Simulation summary

A v_Ta^× center (14-fold site) in Ta3Nb4Fe [P4/mmm] (32-atom supercell, elemental reference states) was studied in PET-OMat-S (machine-learned potential), where its formation energy E_f equals 2.69 eV.